With transition-state theory with Eckart tunneling on r2SCAN-D4//ωB97X-D3(BJ) (ωB97X-V for some structures), we obtain for the silyl-transfer reaction NiCl2 + SiHCl3 → Ni(SiCl3)Cl + HCl in the gas phase (remark: not checked against measurements; needs a change of spin, so may be far slower; another path, which needs no crossing of spins, may set the rate) a log10 of the high-pressure-limit rate constant (cm³ molecule⁻¹ s⁻¹) for the singlet pathway at 100 °C of -21.0, a log10 of the high-pressure-limit rate constant (cm³ molecule⁻¹ s⁻¹) for the singlet pathway at 200 °C of -18.6, a log10 of the high-pressure-limit rate constant (cm³ molecule⁻¹ s⁻¹) for the singlet pathway at 300 °C of -17.2 and a log10 of the high-pressure-limit rate constant (cm³ molecule⁻¹ s⁻¹) for the singlet pathway at 400 °C of -16.4.